monoclinic hafnium dioxide in P2$_1$/c, Ta at an interstitial site (Ta$_{\mathrm{i}}$), net spin 1 μB at charge 0 and 0 μB at charge -1 by r²SCAN (remark: such barriers missed their lab check, and real ones can be far lower) => classical electron-capture energy barrier from the crossing of the configuration-coordinate curves, initial charge 0 0.02 eV, nonradiative electron capture barrier in the Marcus approximation, charge state 0 before capture 0.02 eV
wurtzite GaN in P63mc, Au on Ga's site, net spin 2 μB at charge 0 and 1 μB at charge -1 by HISS (remark: from an extrapolated curve; such barriers missed their lab check, and real ones can be far lower) => classical electron-capture energy barrier from the crossing of the configuration-coordinate curves, initial charge 0 1.77 eV, classical hole capture barrier at charge -1 from the configuration coordinate diagram 1.23 eV
4H-carborundum, Ga–vacancy defect pair (GaSi–VC), on the hexagonal site of Si and the quasi-cubic site of C, net spin 1 μB at charge 0 and 0 μB at charge -1, in a metastable form at charge 0 by DD-r2SCAN (remark: a lower electronic state was found; such barriers missed their lab check, and real ones can be far lower) => classical electron-capture energy barrier from the crossing of the configuration-coordinate curves, initial charge 0 0.03 eV, nonradiative electron capture barrier in the Marcus approximation, charge state 0 before capture 0.01 eV, nonradiative hole capture barrier in the Marcus approximation, charge state -1 before capture 1.61 eV
monoclinic ZrO2 in P21/c, Hg on Zr's site, net spin 0 μB at charge 0 and 1 μB at charge -1, in a metastable form at charge 0 by r²SCAN (remark: a lower electronic state was found; one charge is never the lowest (negative U); the host also self-traps holes; such barriers missed their lab check, and real ones can be far lower) => classical hole capture barrier at charge -1 from the configuration coordinate diagram 0.03 eV, nonradiative hole capture barrier in the Marcus approximation, charge state -1 before capture 0.05 eV
Si (elemental silicon), N at a substitutional site (NSi), net spin 1 μB at charge 0 and 0 μB at charge -1 by HSE (remark: from an extrapolated curve; such barriers missed their lab check, and real ones can be far lower) => classical hole capture barrier at charge -1 from the configuration coordinate diagram 0.33 eV
β-Si3N4 in P63/m, Sb on N's site, on the N site with 3 Si neighbours at a mean 1.74 Å, net spin 1 μB at charge -3 and 0 μB at charge -4 by r²SCAN (remark: it has rearranged away from the named sites; one charge is never the lowest (negative U); an unsure charge correction; such barriers missed their lab check, and real ones can be far lower) => classical electron-capture energy barrier from the crossing of the configuration-coordinate curves, initial charge -3 0.03 eV, nonradiative electron capture barrier in the Marcus approximation, charge state -3 before capture 0.03 eV
β-Ga2O3 in C2/m, Cu on Ga's site, on the Ga site with 6 O neighbours at a mean 2.00 Å, net spin 2 μB at charge 0 and 1 μB at charge -1 by HSE (remark: from an extrapolated curve; such barriers missed their lab check, and real ones can be far lower) => classical electron-capture energy barrier from the crossing of the configuration-coordinate curves, initial charge 0 0.34 eV
InGaZnO$_4$ (indium gallium zinc oxide) in P2/m, Li–vacancy defect pair (LiZn–VIn), with its cations ordered, on the In site with 6 O neighbours at a mean 2.19 Å, net spin 2 μB at charge -2 and 1 μB at charge -3 by HISS (remark: one charge is never the lowest (negative U); the pair isn't bound at some charges; from an extrapolated curve; such barriers missed their lab check, and real ones can be far lower) => classical hole capture barrier at charge -3 from the configuration coordinate diagram 0.14 eV
zinc-blende GaP in F-43m, Au on Ga's site, net spin 2 μB at charge 0 and 1 μB at charge -1 by r²SCAN (remark: the spin is unsure; from an extrapolated curve; such barriers missed their lab check, and real ones can be far lower) => classical hole capture barrier at charge -1 from the configuration coordinate diagram 0.25 eV
corundum (aluminium oxide), Ru at an interstitial site (Ru$_{\mathrm{i}}$), net spin 2 μB at charge +4 and 1 μB at charge +3 by r²SCAN (remark: the same atoms are lower as another defect; it has rearranged away from the named sites; an unsure charge correction; such barriers missed their lab check, and real ones can be far lower) => classical hole capture barrier at charge +3 from the configuration coordinate diagram 0.07 eV, nonradiative hole capture barrier in the Marcus approximation, charge state +3 before capture 0.07 eV
quartz (silicon dioxide) in P3$_2$21, Cd substitutional on Si (CdSi), net spin 1 μB at charge -1 and 0 μB at charge -2 by r²SCAN (remark: from an extrapolated curve; such barriers missed their lab check, and real ones can be far lower) => classical hole capture barrier at charge -2 from the configuration coordinate diagram 1.61 eV
CuAu-I ordered In0.5Ga0.5As, Tc dopant on a Ga site, net magnetization 1 μB (q = +1), 0 μB (q = 0) by HSE (remark: such barriers missed their lab check, and real ones can be far lower) => classical electron-capture energy barrier from the crossing of the configuration-coordinate curves, initial charge +1 0.27 eV, nonradiative electron capture barrier in the Marcus approximation, charge state +1 before capture 0.30 eV, classical hole capture barrier at charge 0 from the configuration coordinate diagram 0.12 eV, nonradiative hole capture barrier in the Marcus approximation, charge state 0 before capture 0.11 eV